Simulation summary

Crystal  Symmetry  Case  Theory  Result
ZrTaSeTe3  P3m1, No. 156  +1% biaxial strain in the (0001) plane  HSE06+D3(BJ)  density of states within about 0.2 eV of the Fermi level 0.398 states/eV per atom; energy relative to the unstrained cell 2.166 meV/atom; mean in-plane stress, positive in tension 1.192 GPa
Ti4RhCu  Cmmm, No. 65  -  HSE06  density of states within about 0.2 eV of the Fermi level 0.349 states/eV per atom; shear modulus (Hill average) 73.18 GPa; Young's modulus (Hill average) 190.3 GPa; Poisson's ratio (Hill average) 0.300; longitudinal speed of sound in a polycrystal 6.261 km/s; transverse speed of sound in a polycrystal 3.346 km/s